Calculated properties

PbCd2STe2 [Imm2], +1.5% biaxial strain in the (001) plane / HSE06 / lattice parameter a 4.556 Å / lattice constant b 4.835 Å / c-axis lattice parameter 19.39 Å / density 5.593 g/cc / mean nearest-neighbor separation 2.769 Å / shortest Te–neighbor distance in the first coordination shell 2.825 Å
C3Se8 [P-1], at 2 GPa / r²SCAN+D3(BJ) / lattice parameter a 4.258 Å / lattice constant b 9.551 Å / c-axis lattice parameter 12.01 Å / density 4.704 g/cc / mean nearest-neighbor separation 1.902 Å / shortest C–neighbor distance in the first coordination shell 1.352 Å